At the r²SCAN level, the (001) facet of HfYF7 (P21) shows a surface energy of 0.33 J/m².
According to r²SCAN, the (130) surface of Ir2CuGa3 (C2) has a surface energy of 1.31 J/m².
According to r²SCAN, the (211) facet of GaBa3O (Pm-3m) has a surface energy of 0.45 J/m².
At the r²SCAN level, the (110) facet of Al4Gd2CaSiO12 (I41/acd) shows a surface energy of 1.84 J/m².
According to r²SCAN, the (111) facet of half-Heusler TiFeTe (nonmagnetic calculation) (remark: may be polar) has a surface energy of 1.68 J/m².
According to r²SCAN, the (101) surface of NiIrGe2 (Pmn21) (no spin) has a surface energy of 1.51 J/m².
According to r²SCAN+rVV10, the (210) facet of In2MgSiP4 (Pc) has a surface energy of 0.82 J/m².
At the r²SCAN level, the (106) facet of Al6Zn3SiP4Se8 (I-4) (remark: may be polar) shows a surface energy of 0.74 J/m².
At the r²SCAN+rVV10 level, the (211) facet of In2CdGeP4 (I-42m) shows a surface energy of 0.92 J/m².
At the r²SCAN+rVV10 level, the (10-11) facet of AlGeSe (R-3m) (remark: perhaps lowered by a distortion) shows a surface energy of 0.82 J/m².
At the r²SCAN level, the (10-10) facet of CuPt4K (P-6m2) shows a surface energy of 1.25 J/m².
At the r²SCAN level, the (11-24) facet of AuCaSb (P63mc) shows a surface energy of 0.63 J/m².
At the r²SCAN level, the (001) facet of orthorhombic antiperovskite Ca3PN shows a surface energy of 0.92 J/m².
According to r²SCAN, the (11-20) surface of NaLiTlMgSbSe4 (R3m) has a surface energy of 0.43 J/m².
According to r²SCAN+rVV10, the (0001) facet of KSi2 (P-3m1) has a surface energy of 0.57 J/m².
At the r²SCAN level, the (011) facet of CoGeAs (P21/c) shows a surface energy of 1.18 J/m².